First-principles data

Crystal; System; Theory; Remark; min. N-Si bond distance [Å]; Largest bond length d(N–Si) [Å]; Surface–adsorbate N–B bond length [Å]
clean β-Si3N4(10-10) slab; "surface N atom (bonded to 3 Si, and to B of the adsorbate; 0.4 Å above the adsorbate-free surface's top heavy atom) beside intact adsorbed BCl3, adsorbate coverage of 0.76 per nm²"; r2SCAN+rVV10; "at best metastable, as a reacted form is lower; a bond of the surface opens"; 1.78; 2.17; 1.55